Calculated properties

rev-vdW-DF2 run on AlSbSiSe (space group P3m1, No. 156) (remark: without LO-TO splitting) finished: highest-frequency Γ mode without LO–TO splitting = 466 cm-1
GGA-PBEsol run on LaPdIrGe2 (space group I-4m2, No. 119) (remark: without LO-TO splitting) finished: highest-frequency Γ mode without LO–TO splitting = 220 cm-1